DFT results

OFR2 gives Ru substituting for Ti (Ru(Ti)) in TiCu2Al (Fm-3m) (substitution level 1/8) (remark: doubtful: it includes the strain energy of another functional's geometry) a substitutional energy of 1.80 eV.

r2SCAN meta-GGA predicts that the (001) surface of Rh2B (Pnnm) (9.4 Å film) has a work function of 4.99 eV.

DFT-LDA gives Ba4Mg2AsO5 (P1) (far configuration) (remark: doubtful: it includes the strain energy of another functional's geometry) a pair interaction energy (negative = attractive) of -3.347 eV.

r2SCAN meta-GGA predicts that neutral O at an interstitial site (O(i)) in Pt2Al (I4/mmm) (27-atom supercell) has a DOS within ~0.4 eV of EF of 0.331 states/eV per atom.

HSE06 hybrid DFT predicts that In2Ga2PSb3 (11-20) (P3m1) (8.7 Å thick layer) has an ionization potential of 5.17 eV.

r2SCAN meta-GGA predicts that Ta3Ag (Pm-3n) has a formation energy of 0.27 eV atom⁻¹.

r2SCAN+SOC gives BaCaAg2Zn2 (P-3m1) a DOS within ~0.2 eV of EF of 0.601 states/eV per atom.

PBEsol+D3 predicts that C substituting for P (C(P)) (site 1 of 6) in InAlP2 (Pm) (substitution level 1/12) (remark: doubtful: it includes the strain energy of another functional's geometry) has a substitutional energy of 3.03 eV.

HSEsol predicts that the (010) surface of KAuSe (Cmcm) (16.3 Å film) has a conduction band minimum below the vacuum level of 2.25 eV.

DFT (PBEsol) gives Li4Sc3InTe8 (C2/m) a cell volume per atom of 25.0 Å^3/atom.

DFT (PBEsol) gives Tl substituting for Sn in Cs2SrSn2S4 (C2/m) (1 in 6) a computed widest gap in the density of states around EF of 1.009 eV and a computed energy gap between occupied and unoccupied states of 0.000 eV.

DFT-LDA gives the (001) surface of ScMnGe (P4/nmm) (13.4 Å film) a DOS within ~0.2 eV of EF of 0.651 states/eV per atom, a spin polarization near EF of -23.33 % and a largest single-site spin moment (m_max) of 1.931 Bohr magnetons.